| Formula | Symmetry | Functional | Frequency of the softest zone-centre optic mode with a machine-learning interatomic potential (negative when imaginary) [cm-1] | ω_max(Γ) (MLIP, no LO-TO splitting) [cm-1] | Phonon ω_min over cell-doubling q (ML potential, < 0 if imaginary) [cm-1] | MLIP minimum phonon frequency ω_min (negative if imaginary, otherwise 0) [cm-1] | Highest phonon frequency from a machine-learned interatomic potential [cm-1] | Average phonon frequency from a machine-learning interatomic potential [cm-1] |
|---|---|---|---|---|---|---|---|---|
| PbThF8 | P-4 | PET-MAD, harmonic (on a structure that the potential relaxed and DFT didn't) | 105 | 580 | 59 | 0 | 580 | 249 |